shorted metal-ferroelectric-metal structure of Pca2_1 HfO2(001) with Ti-terminated TiN(111) as top and bottom electrodes, 8 cation planes thick, rock-salt TiN strained to fit the film, abrupt single-domain model, polarization counted from cubic fluorite, with 1/2 O added and 1/2 H added for each outermost cation at its top interface, polarized toward the top interface / RPBE on r2SCAN+rVV10 geometries (remark: not checked against measurements) / normal component of the electric field within the film (negative if directed against the polarisation): 0.4 MV/cm
FE Hf0.5Zr0.5O2(111) (Pca2_1) between (111)-oriented rhodium plates with no voltage across them, 6 cation planes thick, ordered alloy, fcc Rh strained to fit the film, abrupt single-domain model, polarization counted from cubic fluorite, with 1 O removed for each outermost cation at its top interface, polarized away from the top interface / TASK on r2SCAN+rVV10 geometries (remark: not checked against measurements) / normal component of the electric field within the film (negative if directed against the polarisation): 3.7 MV/cm
short-circuited RhAl/KNbO3/RhAl (001) heterostructure with Rh-terminated RhAl and with KNbO3 in the tetragonal P4mm phase, 16 cation-plane slab terminated by NbO2 at the bottom and KO at the top, RhAl electrodes (CsCl structure type) strained in-plane to the film, abrupt interfaces, single domain, P up (away from the bottom interface) / LDA on r2SCAN+rVV10 geometries (remark: not checked against measurements; the electrode is strained by up to 5.6%; sensitive to the k-mesh; carriers spilled into the film in r2SCAN+rVV10, so barriers and fields reflect a pinned band edge, not the interface) / normal component of the electric field within the film (negative if directed against the polarisation): -0.5 MV/cm
shorted thin-film capacitor of wurtzite-structured Al0.67Sc0.33N(0001) with Ti-terminated TiN(111) as top and bottom electrodes, 8 cation planes thick, ordered alloy with zigzag chains of the rarer cation, rock-salt TiN strained to fit the film, single domain, with 1/3 O added for each outermost cation at its top interface, polarized away from the top interface / r2SCAN+rVV10 (remark: not checked against measurements; the electrode is strained by up to 5.6%; an interface reacted; sensitive to spin; carriers spilled into the film in r2SCAN+rVV10, so barriers and fields reflect a pinned band edge, not the interface) / normal component of the electric field within the film (negative if directed against the polarisation): 11.5 MV/cm
shorted capacitor of wurtzite Al0.67Sc0.33N (0001) on Pt(111) and under W-ended WN(0001), 8 cation planes thick, ordered alloy with zigzag chains of the rarer cation, fcc Pt and NiAs-type WN strained to fit the film, abrupt single-domain model, polarized away from the top interface / r2SCAN+rVV10 (remark: not checked against measurements) / normal component of the electric field within the film (negative if directed against the polarisation): 8.5 MV/cm
a shorted capacitor of polar (Pca21) Hf0.5Zr0.5O2 (001) between Ti-ended TiN(111) electrodes, 8 cation planes thick, ordered alloy, rock-salt TiN strained to fit the film, abrupt single-domain model, polarization counted from cubic fluorite, with 1/2 O added and 1/2 H added for each outermost cation at its top interface, polarized toward the top interface / RPBE on r2SCAN+rVV10 geometries (remark: not checked against measurements) / normal component of the electric field within the film (negative if directed against the polarisation): 0.5 MV/cm
FE Hf0.5Zr0.5O2(111) (Pca2_1) between (111)-oriented iridium plates with no voltage across them, 6 cation planes thick, ordered alloy, fcc Ir strained to fit the film, abrupt single-domain model, polarization counted from cubic fluorite, with 1 O added for each outermost cation at its top interface, polarized toward the top interface / RPBE on r2SCAN+rVV10 geometries (remark: not checked against measurements) / normal component of the electric field within the film (negative if directed against the polarisation): 5.8 MV/cm
wurtzite Al0.67Sc0.33N(0001) capacitor with short-circuited Mo(110) electrodes, 8 cation planes thick, ordered alloy with zigzag chains of the rarer cation, bcc Mo strained to fit the film, abrupt single-domain model, with Pt in place of the metal of the electrode's first plane at its top interface, polarized away from the top interface / RPBE on r2SCAN+rVV10 geometries (remark: not checked against measurements; an electrode reconstructed) / normal component of the electric field within the film (negative if directed against the polarisation): -2.8 MV/cm
WSi2(110)/wz-Al0.86Sc0.14N(0001)/WSi2(110) stack in short circuit, 8 cation planes thick, ordered alloy with zigzag chains of the rarer cation, tetragonal WSi2 strained to fit the film, abrupt single-domain model / TASK on r2SCAN+rVV10 geometries (remark: not checked against measurements; the electrode is strained by up to 7.7%; an electrode reconstructed) / normal component of the electric field within the film (negative if directed against the polarisation): 2.5 MV/cm
short-circuited Mo(110)/Pca2_1-ZrO2(001)/Mo(110) heterostructure, 8 cation planes thick, bcc Mo strained to fit the film, abrupt single-domain model, polarization counted from cubic fluorite, with 1/2 F added for each outermost cation at its top interface, polarized toward the top interface / RPBE on r2SCAN+rVV10 geometries (remark: not checked against measurements) / normal component of the electric field within the film (negative if directed against the polarisation): 0.8 MV/cm
shorted metal-ferroelectric-metal structure of Pca2_1 ZrO2(001) with N-terminated HfN(111) as top and bottom electrodes, 8-cation-layer film, NaCl-type HfN coherently strained to it, single domain, atomically abrupt interfaces, cubic fluorite as the polarization reference / PBEsol on r2SCAN+rVV10 geometries (remark: not checked against measurements; an electrode reconstructed) / normal component of the electric field within the film (negative if directed against the polarisation): 0.9 MV/cm
a shorted capacitor of wurtzite Al0.67Sc0.33N (0001) between Pd(001) electrodes, 8 cation planes thick, ordered alloy with zigzag chains of the rarer cation, fcc Pd strained to fit the film, abrupt single-domain model / LDA on r2SCAN+rVV10 geometries (remark: not checked against measurements; the electrode is strained by up to 6.7%; an electrode reconstructed) / normal component of the electric field within the film (negative if directed against the polarisation): -2.9 MV/cm
wurtzite Al0.67Sc0.33N(0001) capacitor with short-circuited Pt(111) electrodes, 8 cation planes, ordered alloy with zigzag chains of the minority cation, fcc Pt strained to the film, abrupt single-domain model, first metal plane of the top electrode replaced by Ta, polarization pointing away from the top interface / TASK on r2SCAN+rVV10 geometries (remark: not checked against measurements; an electrode reconstructed) / normal component of the electric field within the film (negative if directed against the polarisation): 9.4 MV/cm
shorted metal-ferroelectric-metal structure of Pca2_1 Hf0.5Zr0.5O2(001) with Ta-terminated TaN(111) as top and bottom electrodes, 8 cation planes thick, ordered alloy, rock-salt TaN strained to fit the film, abrupt single-domain model, polarization counted from cubic fluorite, with 1 O removed for each outermost cation at its top interface, polarized toward the top interface / r2SCAN+rVV10 (remark: not checked against measurements; an electrode reconstructed) / normal component of the electric field within the film (negative if directed against the polarisation): -2.5 MV/cm
short-circuited metal-ferroelectric-metal capacitor with (001)-oriented Pca21 Hf0.5Zr0.5O2 and NbN(110) electrodes, 8 cation layers, ordered alloy, rock-salt NbN strained to match the film, abrupt interfaces, single domain, polarization referenced to cubic fluorite / LDA on r2SCAN+rVV10 geometries (remark: not checked against measurements) / normal component of the electric field within the film (negative if directed against the polarisation): -8.1 MV/cm
wurtzite AlN(0001) capacitor with short-circuited Pt(111) electrodes, 8 cation planes thick, fcc Pt strained to fit the film, single domain, with 1/3 F added for each outermost cation at its top interface, polarized toward the top interface / PBEsol on r2SCAN+rVV10 geometries (remark: not checked against measurements; an electrode reconstructed) / normal component of the electric field within the film (negative if directed against the polarisation): -2.9 MV/cm
short-circuited Ru(0001)/Pca2_1-HfO2(111)/Ru(0001) heterostructure, 6 cation planes thick, hcp Ru strained to fit the film, abrupt single-domain model, polarization counted from cubic fluorite, with 1 O removed for each outermost cation at its top interface, polarized toward the top interface / TASK on r2SCAN+rVV10 geometries (remark: not checked against measurements) / normal component of the electric field within the film (negative if directed against the polarisation): -3.4 MV/cm
shorted capacitor of polar (Pca21) Hf0.5Zr0.5O2 (001) on Ti-ended TiN(111) and under RuAl(110), 8 cation planes thick, ordered alloy, rock-salt TiN and CsCl-type RuAl strained to fit the film, abrupt single-domain model, polarization counted from cubic fluorite, polarized away from the top interface / PBEsol on r2SCAN+rVV10 geometries (remark: not checked against measurements; the film became distorted at an interface) / normal component of the electric field within the film (negative if directed against the polarisation): -5.8 MV/cm
short-circuited Ru(0001)/Pca2_1-Hf0.5Zr0.5O2(111)/Ru(0001) heterostructure, 6 cation planes, ordered alloy film, hcp Ru strained in-plane to the film, monodomain with abrupt interfaces, P from cubic fluorite, top electrode's first atomic layer swapped entirely for Mo, up-polarized (toward the top interface) / RPBE on r2SCAN+rVV10 geometries (remark: not checked against measurements) / normal component of the electric field within the film (negative if directed against the polarisation): -2.8 MV/cm
polar orthorhombic Hf0.5Zr0.5O2(001) thin film (space group Pca2_1) with silicon-terminated CoSi2(001) top and bottom electrodes shorted together, t = 16 cation layers, ordered alloy, fluorite CoSi2 strain-matched to the film, abrupt monodomain model, P = 0 for cubic fluorite / TASK on r2SCAN+rVV10 geometries (remark: not checked against measurements; the electrode is strained by up to 5.1%) / normal component of the electric field within the film (negative if directed against the polarisation): 0.1 MV/cm